DFT results

Ta₂Nb₂Pt [Cm], [010] axis strained by +3.6%, remaining dimensions unchanged; optB86b-vdW; calculated band gap 0.00 eV